First-principles data

Formula  Case  Theory  Ionization potential (IP) [eV]
rutile-type CaBr$_2$  (0 0 1) surface plane, 4.4 Å thin film  HSE06  8.2